{"compound": "ThTa4O12", "space_group": "I4/mmm", "method": "r2SCAN", "splitting of the top two valence bands [eV]": 0.24}
{"compound": "orthorhombic Ba3PbTe4", "space_group": "Pmmm", "method": "r2SCAN+rVV10", "splitting of the top two valence bands [eV]": 0.00}